Simulation summary

Compound & Symmetry & Case & Method & Density of states within about 0.4 eV of the Fermi level [states/eV per atom] \\
\hline
TiVSi2 & Pmmm & W substituting for V, 25% W & GGA-PBEsol & 0.661 \\